Calculated properties

Within HSE06 hybrid DFT, Gd4Te7 (P-4m2) (remark: without scattering by electrons or spins, k-mesh untested; metallic, and in good metals electrons carry most of the heat; the lattice part leaves out scattering by electrons, so may be too high) is found to have a κL along a at 300 K (HSE06, BTE) of 1.44 W/mK, a lattice contribution to the thermal conductivity along b at 300 K (Boltzmann transport, HSE06 hybrid functional) of 1.44 W/mK, a κL,c (300 K, BTE, HSE06) of 0.81 W/mK, a direction-averaged LTC in the isotopically pure limit at 300 K (phonon BTE at the HSE06 level) of 1.24 W/mK and a lattice thermal conductivity along the most conductive direction at 300 K from the Boltzmann transport equation with HSE06 of 1.44 W/mK. BaNb2O6 (Pbam) was studied in HSE06 hybrid DFT, where its κL along a at 300 K (HSE06, BTE) equals 6.33 W/mK, its lattice contribution to the thermal conductivity along b at 300 K (Boltzmann transport, HSE06 hybrid functional) equals 1.72 W/mK, its κL,c (300 K, BTE, HSE06) equals 1.62 W/mK, its Λ50 at 300 K (phonon BTE, HSE06) equals 3.6 nm, its direction-averaged LTC in the isotopically pure limit at 300 K (phonon BTE at the HSE06 level) equals 3.22 W/mK and its relative weight of the four-phonon channel in the scattering of phonons that carry heat, from HSE06-based Boltzmann transport at 300 K equals 9.7 %. Within HSE06 hybrid DFT, MgCdGe2P4 (I-4) is found to have a κL along a at 300 K (HSE06, BTE) of 14.91 W/mK, a lattice contribution to the thermal conductivity along b at 300 K (Boltzmann transport, HSE06 hybrid functional) of 14.91 W/mK, a κL,c (300 K, BTE, HSE06) of 14.13 W/mK, a Λ50 at 300 K (phonon BTE, HSE06) of 323.8 nm, a direction-averaged LTC in the isotopically pure limit at 300 K (phonon BTE at the HSE06 level) of 15.34 W/mK and a relative weight of the four-phonon channel in the scattering of phonons that carry heat, from HSE06-based Boltzmann transport at 300 K of 8.0 %. PdSO4 (C2/c) was studied in HSE06 hybrid DFT, where its κL along a at 300 K (HSE06, BTE) equals 9.78 W/mK, its lattice contribution to the thermal conductivity along b at 300 K (Boltzmann transport, HSE06 hybrid functional) equals 4.60 W/mK, its κL,c (300 K, BTE, HSE06) equals 8.56 W/mK, its Λ50 at 300 K (phonon BTE, HSE06) equals 53.9 nm, its direction-averaged LTC in the isotopically pure limit at 300 K (phonon BTE at the HSE06 level) equals 7.59 W/mK and its relative weight of the four-phonon channel in the scattering of phonons that carry heat, from HSE06-based Boltzmann transport at 300 K equals 29.5 %.